First-principles data

When monoclinic Li$_{3}$CeU$_{2}$Se$_{6}$ (C2/m, monoclinic) is calculated with hybrid DFT (HSE06), the calculated least direct gap is 0.86 eV.
We ran hybrid DFT (HSE06) on SrAgMgF6 (P42nm) and found that its calculated least direct gap is 2.56 eV.
When monoclinic barium carbonate (C2/m, monoclinic) is calculated with hybrid DFT (HSE06), the calculated least direct gap is 6.07 eV and the calculated band gap with spin-orbit coupling is 6.03 eV.
We ran hybrid DFT (HSE06) on monoclinic AsSBr (P2$_{1}$/c, monoclinic) and found that its calculated least direct gap is 2.92 eV and its calculated band gap with spin-orbit coupling is 2.75 eV. Experiment gives AsSBr (phase not stated) an optical gap of 2.67 eV (absorption edge).
We ran hybrid DFT (HSE06) on trigonal TlFeIrO$_{6}$ (P312, trigonal) and found that its calculated least direct gap is 1.10 eV.
When triclinic CoTcO$_{4}$Cl (P$\bar{1}$, triclinic) is calculated with r²SCAN+U+rVV10, the calculated least direct gap is 1.80 eV.
When trigonal NaCaUCl$_{6}$ (P$\bar{3}$1c, trigonal) is calculated with hybrid DFT (HSE06), the calculated least direct gap is 3.16 eV.
When Rb2ZnNiF6 (Fm-3m) is calculated with hybrid DFT (HSE06), the calculated least direct gap is 6.15 eV.